Calculated properties

| formula | space group | theory | remark | ω_max(Γ) [1/cm] |
|---|---|---|---|---|
| TaZn₂ | P6₃/mmc, hexagonal | DFT (r2SCAN) | without LO-TO splitting | 323 |
| GeF₃ | R3̄, rhombohedral | DFT (r2SCAN) | without LO-TO splitting | 616 |
| CuTeF₆ | P1̄, triclinic | DFT (r2SCAN) | without LO-TO splitting | 512 |
| HgCdO2 | C2/m | DFT (r2SCAN) | without LO-TO splitting | 644 |